{"formula": "Zn4BeS5", "sg": "I-4m2", "case": "at 600 K", "xc": "r²SCAN", "phonon frequency at which cumulative κ_lat reaches 50% of the total [1/cm]": 50, "phonon frequency at which cumulative κ_lat reaches 90% of the total [1/cm]": 107}